DFT results

ordered Sn0.5Si0.5O2 in F-43m, No. 216 by DFT-LDA -> ν (Hill average) 0.422, v_L (polycrystal) 7.102 km s⁻¹, S-wave velocity of the polycrystalline material 2.606 km s⁻¹, Debye temperature derived from elastic moduli 312.5 K